Crystal & Space group & Functional & Result \\
\hline
Ba1 Ca1 In1 N1 & Cmcm & r²SCAN+rVV10 & abs(C$_{Q}$) for Ca 3.79 MHz; frequency of the uppermost Ca NQR line 0.751 MHz; main component V$_{zz}$ of the EFG tensor at In 21.5 ×10²¹ V/m²; η of the EFG at In 0.18; abs(C$_{Q}$) for In 401 MHz; frequency of the uppermost In NQR line 66.6 MHz \\
Cs1 O1 S2 V2 & P4/mmm & r²SCAN & spectral reflectance R(λ) at 450 nm 29 %; spectral reflectance R(λ) at 550 nm 26 %; spectral reflectance R(λ) at 633 nm 23 %; spectral reflectance R(λ) at 650 nm 22 % \\
FeRuIr4 & Pmmm & r²SCAN & B$_{0}$ 323 GPa \\
Sr2Pd3GaGe4 & P-4m2 & r²SCAN & spectral width of the hyperbolic regime 0.00 eV; mean imaginary part of the interband dielectric function from 800 to 2500 nm 36 \\
AgNb3O8 & P21/c & r²SCAN & ΔE$_{f}$ -2.56 eV atom⁻¹ \\
Bi5 Ca8 Sn1 & I$\bar{4}$ & r²SCAN+rVV10 & magnitude of m$_{s}$(Sn) with SOC 0.30 Bohr magnetons \\
Ir1 Na1 O8 S2 & C2/m & r²SCAN & cohesive energy including spin-orbit coupling 4.39 eV atom⁻¹ \\
Sr3MgPt8 & R3m & r²SCAN & plasma energy 3.99 eV; rms band velocity at the Fermi level 4.68 ×10⁵ m/s; resistivity–mean free path product (ρλ) 15.6 ×10⁻¹⁶ Ω m²; min. plasma freq. 3.96 eV; highest plasma frequency ω$_{p}$ in any direction 4.00 eV; resistivity–mean free path product along the best axis 15.3 ×10⁻¹⁶ Ω m² \\